DFT results

## Rb4IrO4 (space group C2/m)
DFT-PBEsol results
remark: doubtful: the gap is so narrow that the bands may be inverted
reciprocal of the direction-averaged inverse hole effective mass: 7.095 m_0

## Mg2InPN4 (space group Pmn21)
DFT-r2SCAN results
remark: doubtful
reciprocal of the direction-averaged inverse hole effective mass: 1.653 m_0